Computed values

Ca1 Ga1 Si1 Zn2 (space group I4mm, tetragonal), in the SrZn<sub>2</sub>GaSi lattice by r2SCAN -> D(E) averaged from about 0.2 eV below to about 0.2 eV above E<sub>F</sub> 0.222 states/eV per atom
Co2 Fe1 Pt1 (space group P4/mmm, tetragonal) by r2SCAN+SOC -> D(E) averaged from about 0.2 eV below to about 0.2 eV above E<sub>F</sub> 0.742 states/eV per atom, largest local spin magnetic moment μ<sub>spin</sub> 3.126 Bohr magnetons, largest single-atom μ<sub>orb</sub> (magnitude) 0.074 Bohr magnetons
Cd5 Cu1 (space group P4/mmm, tetragonal) by PBEsol -> D(E) averaged from about 0.2 eV below to about 0.2 eV above E<sub>F</sub> 0.365 states/eV per atom
Se1 Ti2 (space group P6<sub>3</sub>/mmc, hexagonal) by r2SCAN+SOC -> D(E) averaged from about 0.2 eV below to about 0.2 eV above E<sub>F</sub> 0.669 states/eV per atom
D019 Ni<sub>3</sub>Sn, uniaxial strain ε = -1.2% along [1-100] by HSE06 -> D(E) averaged from about 0.2 eV below to about 0.2 eV above E<sub>F</sub> 0.317 states/eV per atom, strain energy 1.288 meV atom⁻¹, uniaxial stress σ (positive in tension) -2.780 GPa
Al1 Nb3 W2 (space group P4/mmm, tetragonal) by LDA+SOC -> D(E) averaged from about 0.2 eV below to about 0.2 eV above E<sub>F</sub> 0.621 states/eV per atom
rutile WO<sub>2</sub>, +1% (100) biaxial strain by revTPSS -> D(E) averaged from about 0.2 eV below to about 0.2 eV above E<sub>F</sub> 0.260 states/eV per atom
BaAgSn (space group P63/mmc) by SOGGA -> D(E) averaged from about 0.2 eV below to about 0.2 eV above E<sub>F</sub> 1.155 states/eV per atom